r2SCAN molecular dynamics predicts that the recoil ejection of Cl from the surface of initially bare Al(110), then modified (added Cl: 2.2 per nm²) (kick along the outward normal to the Cl atom, which has 1 Cl-Al bond to the surface and is outermost, 0.90 nm² cell at 0 K, one trajectory after a recoil of 5.266 eV) has a backward pull on the Cl atom 9.96 fs into the trajectory of 2.21 eV/Å, a backward pull on the Cl atom 21.62 fs into the trajectory of 1.89 eV/Å, a backward pull on the Cl atom 35.15 fs into the trajectory of 1.40 eV/Å, a backward pull on the Cl atom 48.12 fs into the trajectory of 1.02 eV/Å, a backward pull on the Cl atom 65.86 fs into the trajectory of 0.66 eV/Å and a backward pull on the Cl atom 82.27 fs into the trajectory of 0.44 eV/Å.